Simulation summary

We ran HSE06 on ordered MoTe₁.₂₅S₀.₇₅ (space group Cm, no. 8) (applied [001]–[010] shear of +4.5%) and found that its calculated minimum vertical band gap is 1.384 eV.

We ran HSE06+D3 on C₁₀H₁₄O₄Pt (space group P-1, no. 2) (P = 4 GPa) and found that its calculated minimum vertical band gap is 3.464 eV.